Computed values

formula	case	method	remark	result
amorphous Ga-Zn mixed oxide with a molar Ga-to-Zn ratio of 1:1	O atom (bonded to 1 Ga and 3 Zn at 1.89 to 2.06 Å), quenched, defect-free, sample ID 1	r2SCAN with semicore states	such values missed their lab check; a learned potential made the glass	¹⁷O quadrupolar coupling constant C_Q 1.67 MHz
Ga₂O₃ in the amorphous phase	O atom (bonded to 3 Ga at 1.85 to 2.01 Å) (the lower in coupling of 2 such), quenched, defect-free, sample ID 4	HSE06 on r2SCAN geometries	such values missed their lab check; a learned potential made the glass	¹⁷O quadrupolar coupling constant C_Q -3.03 MHz
a-InGaZnO₄ cooled at a rate of 270 × 10¹² K/s	O atom (bonded to 1 In, 1 Ga and 2 Zn; 3.81 Å from the defect) at interstitial H (charge -1; as a hydroxyl; nearest metals Zn at 2.6 Å, Zn at 2.7 Å, Zn at 2.8 Å, In at 2.9 Å and In at 3.3 Å)	LAK on r2SCAN geometries	such values missed their lab check; a learned potential made the glass; metals trap two of the electrons, and in HSE06 such forms are almost never as stable as charge +1; includes a lasting rearrangement of the glass	¹⁷O quadrupolar coupling constant C_Q -2.69 MHz
amorphous In-Ga-Zn oxide (In:Ga:Zn = 2:1:1)	O atom (bonded to 2 In and 1 Ga at 1.87 to 2.17 Å) (the lower in coupling of 2 such), defect-free, quenched sample 7	r2SCAN with semicore states	such values missed their lab check; a learned potential made the glass	¹⁷O quadrupolar coupling constant C_Q 4.05 MHz
amorphous Ga-Zn mixed oxide with a molar Ga-to-Zn ratio of 1:2	O atom (bonded to 2 Ga and 2 Zn; 2.80 Å from the defect) at interstitial H (charge +1; as a hydroxyl; nearest metals Zn at 2.3 Å, Ga at 2.4 Å, Ga at 2.8 Å, Zn at 3.0 Å and Zn at 3.1 Å)	LAK on r2SCAN geometries	such values missed their lab check; a learned potential made the glass; includes a lasting rearrangement of the glass	¹⁷O quadrupolar coupling constant C_Q -2.52 MHz
a-InGaZnO (In:Ga:Zn = 10:1:1)	O atom (bonded to 3 In and 1 Zn at 2.01 to 2.16 Å), quenched, defect-free, sample ID 1	LAK on r2SCAN geometries	such values missed their lab check; a learned potential made the glass	¹⁷O quadrupolar coupling constant C_Q 3.02 MHz
amorphous In-Ga-Zn oxide (In:Ga:Zn = 4:2:3)	O atom (bonded to 2 In and 2 Zn; 3.24 Å from the defect) at an O vacancy holding one H (charge +1; as H on metal; the missing O was bonded to 1 In, 1 Ga and 1 Zn; nearest metals Ga at 1.9 Å, Zn at 2.3 Å, In at 2.6 Å, Zn at 3.0 Å and In at 3.5 Å)	HSE06 on r2SCAN geometries	such values missed their lab check; a learned potential made the glass	¹⁷O quadrupolar coupling constant C_Q -2.78 MHz
amorphous In-Zn mixed oxide with a molar In-to-Zn ratio of 1:1	O atom (bonded to 2 In and 1 Zn; 3.65 Å from the defect) at interstitial H (charge -1; as a hydroxyl; nearest metals In at 2.6 Å, Zn at 2.6 Å, In at 2.6 Å, Zn at 2.7 Å and In at 2.9 Å)	r²SCAN	such values missed their lab check; a learned potential made the glass; it may ionize in a larger cell; metals trap two of the electrons, and in HSE06 such forms are almost never as stable as charge +1; the sign means little, as η is near 1	¹⁷O quadrupolar coupling constant C_Q -5.96 MHz; η (EFG) 0.95